Q: What does DFT (LDA) give for Cu2PbGeO4 [P-3m1] (at 4 GPa)?
A: The volume per atom is 13.4 Å³ per atom.

Q: What does MACE-MPA-0 (machine-learned potential) give for Sr2SbNbO6 [I4/m]?
A: The softest optical mode frequency at q = 0 (negative if unstable) is -121.3 cm-1.